DFT results

the reaction Al(CH3)2Cl* + CuI* → Al(CH3)2ClI* + Cu* on Al/Cu-terminated θ-CuAl2(101) was studied in rev-vdW-DF2 (remark: this method missed its lab check; only an estimate, as no saddle converged; further bonds break past the saddle), where its activation barrier from the separately adsorbed reactants equals 0.49 eV.

Within r2SCAN-D4/SMD//B3LYP-D4, Ge–Ge bond scission by NH₂O⁻ in water for the germanium model cluster Ge(GeH₃)₂(OH)–GeH₃ (1 M etchant, 3 more waters treated explicitly, associative channel, distinct from the lowest-lying path found) (remark: this method missed its lab check; ωB97M-V's barriers for Ge and SiGe are far above those from measured etch rates) is found to have a Gibbs energy barrier at 25 °C (largest rise from the reactants or any minimum reached first) of 73.2 kJ/mol.

The reaction O-H* + TiCl4 → O-TiCl3* + HCl (first ligand exchange) on 4H-SiC(0001), with one OH on each top Si atom (0.98 nm² cell) was studied in transition-state theory on rev-vdW-DF2//r2SCAN+rVV10 (remark: r2SCAN+rVV10 missed its lab check on barriers; a higher saddle may lie on the way; on the hexagonally stacked one of this polytype's two terraces), where its log10 of the rate of crossing the barrier in s⁻¹ (from the gas at 1 Torr, per free site, 100 °C) equals -6.7, its log10 of the rate of crossing the barrier in s⁻¹ (from the gas at 1 Torr, per free site, 200 °C) equals -5.4, its log10 of the rate of crossing the barrier in s⁻¹ (from the gas at 1 Torr, per free site, 300 °C) equals -4.5, its log10 of the rate of crossing the barrier in s⁻¹ (from the gas at 1 Torr, per free site, 400 °C) equals -3.8, its log10 of the rate constant of crossing the barrier in s⁻¹ (from the adsorbed state, 100 °C) equals 0.2 and its log10 of the rate constant of crossing the barrier in s⁻¹ (from the adsorbed state, 200 °C) equals 2.4.

Within LAK on r2SCAN geometries, an O atom (bonded to 3 In; 3.75 Å from the defect) at interstitial H (charge -1; as a hydroxyl; nearest metals Zn at 2.4 Å, Zn at 2.5 Å, Zn at 2.5 Å, Zn at 2.5 Å and In at 3.1 Å) in amorphous indium zinc oxide with an atomic In:Zn ratio of 1:2 (remark: such values missed their lab check; a learned potential made the glass; it may ionize in a larger cell; metals trap two of the electrons, and in HSE06 such forms are almost never as stable as charge +1; includes a lasting rearrangement of the glass) is found to have a quadrupole coupling C_Q of ¹⁷O of 3.00 MHz.

Within HISS, C-on-O substitutional defect near the amorphous HfO₂/amorphous InGaZnO₄ heterointerface (z = 1.0 Å into amorphous InGaZnO₄, with z = 0 at interface 2) (remark: one site in one model; shallow levels aren't counted; includes a wider rearrangement of the stack) is found to have a stable charge with the Fermi level at the VBM of amorphous InGaZnO4 of 6 e and a stable charge with the Fermi level at the CBM of amorphous InGaZnO4 of 4 e.

Within r2SCAN meta-GGA, an O atom (bonded to 3 Ga; 2.31 Å from the defect) at an O vacancy holding two H (charge 0; as two H on metals; the missing O was bonded to 3 Ga; nearest metals Ga at 1.9 Å, Ga at 2.1 Å, Ga at 2.6 Å, Ga at 3.0 Å and Ga at 3.4 Å) in amorphous gallium zinc oxide with an atomic Ga:Zn ratio of 5:1 (remark: such values missed their lab check; a learned potential made the glass) is found to have a quadrupole coupling C_Q of ¹⁷O of 4.97 MHz and a field-gradient asymmetry η of 0.69.

Within TASK, interstitial oxygen near the interface between amorphous HfO₂ and the underlying amorphous Al₂O₃ (in amorphous HfO₂, 5.8 Å away from interface 1, relaxed coordination 3 × Hf + 1 × O in charge state +2 and 4 × Hf in charge state -2) (remark: one site in one model; a metastable level in HSE06; the glass itself may hold the carrier; the same calculation in HSE06 missed its lab check) is found to have a transition level above valence band of amorphous HfO2 (+2/+1) of 0.32 eV and a transition level above valence band of amorphous HfO2 (+1/0) of 0.13 eV.

a Si vacancy near the interface of HfO2/SiO2 on Si(110) (2.8 Å into the Si from interface 1, the upper (110) face of Si against SiO2, at a site bonded to 4 Si) was studied in TASK (remark: one site in one model; includes a wider rearrangement of the stack; the same calculation in HSE06 missed its lab check), where its effective correlation energy U (charge 0) equals 2.11 eV.

Within HSE06 hybrid DFT, substitutional Ca on the Y site in cubic Y₂O₃ (charge 0, spin 1/2, on the Y site with 6 O at a mean 2.28 Å, about C1 symmetry, nucleus: Y with 6 O at 2.22 to 2.31 Å, 2.3 Å from the atom with the most spin) (remark: a lower, rearranged state exists; the isotropic part lacks core polarization) is found to have an isotropic ⁸⁹Y hyperfine coupling a of 7.51 MHz and an axial ⁸⁹Y hyperfine coupling b (A∥ = a + 2b) of -0.28 MHz.

an As-vacancy defect near the interface of pseudomorphically strained Al₀.₂₅Ga₀.₇₅As on GaAs(001) (distance from interface 1 into GaAs = 3.5 Å, 4 bonds to Ga) was studied in HSE06 hybrid DFT (remark: one site in one model; the defect moves or rebonds away from this site; not converged with the cell's size; this method missed its lab check; includes rebonding), where its mass-weighted displacement ΔQ between the charge states (-1/-3) equals 21.5 amu^½ Å.

the ligand redistribution MoO₂Br₂(g) + Ga(CH₃)₃(g) → MoO₂(CH₃)Br(g) + Ga(CH₃)₂Br(g) was studied in PBE0-D3(BJ)//ωB97X-D3(BJ) (remark: not checked against measurements), where its activation enthalpy at 298 K (from separated reactants, singlet path) equals -2.5 kJ/mol.

An O atom (of a hydroxyl; neighbours In at 2.24 Å (which has 6 O), In at 2.28 Å (5 O), In at 2.33 Å (6 O); H at 1.004 Å; 1.0 Å from the defect) at interstitial H (charge +1; as a hydroxyl; nearest metals In at 2.6 Å, In at 2.6 Å, In at 2.6 Å, In at 2.8 Å and In at 3.2 Å) in amorphous indium gallium oxide with an atomic In:Ga ratio of 3:1 was studied in LAK with a full core hole on r2SCAN geometries (remark: such values missed their lab check; a learned potential made the glass; includes a lasting rearrangement of the glass), where its shift of the onset of the O K-edge absorption (relative to the same atom without the defect) equals 1.64 eV and its shift of the centroid of the O K-edge absorption (relative to the same atom without the defect) equals 1.11 eV.